First-principles data

| formula | system | method | remark | photon energy at which the O K-edge absorption cross section first reaches 0.25 Mb [eV] | E_centroid (O K-edge XAS, 528–548 eV) [eV] | O K-edge XAS peak position (only peak) [eV] |
|---|---|---|---|---|---|---|
| low-density amorphous InGaZnO₄ (5.53 g/cm³) | O atom (neighbours Ga at 1.91 Å (which has 5 O), Zn at 1.97 Å (4 O), Zn at 2.13 Å (4 O), In at 2.15 Å (5 O)), defect-free, melt-quenched sample 5, broadened by 1 eV, energy scale aligned to the experimental peak of ZnO | LAK with a full core hole on r2SCAN geometries | such values missed their lab check; a learned potential made the glass | 532.24 | 538.38 | 535.0 |